Simulation summary

Mg3AuGa3 in C2/m by r2SCAN meta-GGA → shear modulus 22 GPa, tensile modulus 58 GPa
Ag2PtF6 in R-3 by r²SCAN+D4 → shear modulus 7 GPa, tensile modulus 20 GPa
Zn2Fe(PO4)2 in P21/c by r²SCAN+U → shear modulus 29 GPa, tensile modulus 78 GPa
Li6ZnGa2 in Cmcm by r2SCAN meta-GGA → shear modulus 23 GPa, tensile modulus 56 GPa